## SrY2O4 [Pnma], Sr on Y's site, site 4c at 0.08 0.25 0.39
r2SCAN with HSE06 band edges results
remark: further charges may be stable
(0/−) CTL above the VBM: 1.05 eV
(0/−) CTL below the CBM: 4.26 eV

## B-niobia, interstitial H atom (H(i))
r2SCAN with HSE06 band edges results
remark: further charges may be stable
0–0 transition energy for hole capture starting from charge state 0: 3.62 eV
Franck–Condon shift for hole capture at charge 0: 0.60 eV
average phonon energy ⟨ħω⟩ for hole trapping at a defect of charge 0: 92 meV
Huang–Rhys factor S (lower bound, hole capture, q = 0): 6.5
classical hole capture barrier from the configuration coordinate diagram (initial charge 0): 3.81 eV
E_em (radiative h⁺ capture, initial charge 0): 3.02 eV

## CaB4S7 [Pmn2_1], Be atom occupying a B lattice site (Be(B)), 4b (0.25, 0.17, 0.39)
HSE06 results
remark: further charges may be stable
(+/0) CTL above the VBM: 0.29 eV
(+/0) CTL below the CBM: 3.49 eV
(0/−) CTL above the VBM: 0.43 eV
(0/−) CTL below the CBM: 3.35 eV

## InGaZnO4 [P2/m], Al on Ga's site next to Li on Zn's site, an ordered alloy
HSE06 results
remark: shallow levels aren't counted
highest stable charge state: 1 e
most negative thermodynamically stable charge state: -1 e

## ordered Hf0.5Zr0.5O2 [Pc], Si-vacancy pair (Si(Hf)–V(Zr)), ordered alloy
PBE0 results
remark: Si_Hf–v_Zr(0) can rearrange into a lower defect; the host may rearrange around Si_Hf–v_Zr(0); Si_Hf–v_Zr can rearrange into a lower defect; v_Zr(0) can rearrange into a lower defect; the host may rearrange around v_Zr(0); v_Zr can rearrange into a lower defect
E_b for Si(Hf)^{0} + V(Zr)^{0} ⇌ (Si(Hf)-V(Zr))^{0} (positive means attraction): 0.77 eV

## Cu2Ga2TeSe3 (11-1) [C2], top layer CuGaTeSe, then GaSe2, from the bulk band edges
HSE06 results
CBM depth below vacuum: 4.26 eV

## TiMoCu (100) [P4/nmm], top layer half a layer of TiMoCu, then TiMoCu
r2SCAN results
surface energy per unit area: 2.88 J/m^2

## cubic gallium(III) phosphide, N-vacancy pair (N(P)–V(P))
HSE06 results
remark: N_P–v_P can rearrange into a lower defect
(3+/+) CTL above the VBM: 0.20 eV
(3+/+) CTL below the CBM: 2.04 eV
(+/−) CTL above the VBM: 1.11 eV
(+/−) CTL below the CBM: 1.13 eV